r2SCAN gives the (0 1 0) surface plane of Cu₂GeTe₂Se (Imm2, #44) an E_vac − E_F of 4.87 eV.
r2SCAN gives the (2 0 3̄) surface plane of La₂Pt₄B (C2/m, #12) an E_vac − E_F of 3.32 eV.
r2SCAN gives the (0 4 1) surface plane of FeNi₅Al₂ (Pbam, #55) an E_vac − E_F of 4.86 eV.
r2SCAN gives the (101̄2) surface plane of MgPdAl (P6₃/mmc, #194) an E_vac − E_F of 4.13 eV.
r2SCAN predicts that the (1 1 0) surface plane of RhZn (Pm3̄m, #221) has an E_vac − E_F of 4.84 eV.
r2SCAN gives the (1 0 1̄) surface plane of YZr₂N₃ (C2/m, #12) an E_vac − E_F of 1.78 eV.
r2SCAN predicts that the (1 0 1) surface plane of ScZnGa₂ (P4/mmm, #123) has an E_vac − E_F of 4.13 eV.
r2SCAN gives the (1 0 3) surface plane of Ti₃C₂N (Immm, #71) an E_vac − E_F of 3.69 eV.
r2SCAN predicts that the (1 0 0) surface plane of CaPd₄Sn₂ (P4₂/mnm, #136) has an E_vac − E_F of 3.29 eV.
r2SCAN predicts that the (22-43) surface of C40 TaSi2 (P6222) has an E_vac − E_F of 4.47 eV. Experiment gives TaSi2 (P6222) a work function of 4.71 eV (298 K).
r2SCAN+rVV10 predicts that the (10-12) surface of Hf3C2N (P-3m1) has an E_vac − E_F of 3.06 eV.
r2SCAN gives the (1 0 0) surface plane of UAl₄ (Imma, #74) an E_vac − E_F of 3.75 eV.
r2SCAN predicts that the (0 0 1) surface plane of LiCaIr₄Ge₄ (P4/mmm, #123) has an E_vac − E_F of 3.56 eV.
r2SCAN predicts that the (0 1 0) surface plane of Y₅Co₂Te₂ (Cmcm, #63) has an E_vac − E_F of 2.64 eV.
r2SCAN predicts that the (2 1 1) surface plane of NbCuAl₂ (P4/mmm, #123) has an E_vac − E_F of 4.34 eV.
r2SCAN gives the (303̄2) surface plane of YPdSn (P6̄2m, #189) an E_vac − E_F of 3.75 eV.